{"compound": "hafnium boride (HfB2)", "space_group": "P6/mmm, no. 191", "system": "interstitial chlorine diffusion, at the top of the highest barrier on the 3D diffusion pathway, 2 B neighboring Cl", "method": "r²SCAN", "shortest Cl-B distance [Å]": 1.67, "distance of Cl from the nearest ideal B site [Å]": 1.08, "length of Cl's hop [Å]": 1.14}